Calculated properties

Calculations on a (02-21) slab of indium tin selenide (In4SnSe8) in R3m, rhombohedral with r2SCAN+rVV10 yield a specific surface energy of 0.38 J/m^2.

Calculations on a (111) slab of V-Zn compound V3Zn in Pm-3n, cubic with DFT-PBEsol yield a specific surface energy of 2.47 J/m^2.

With r2SCAN+rVV10, we obtain for an In2S2Se(110) slab in I41md, tetragonal a specific surface energy of 0.46 J/m^2.

With r2SCAN+rVV10, we obtain for the (11-20) surface of Ge3TeSe2 in P3m1 a specific surface energy of 0.40 J/m^2.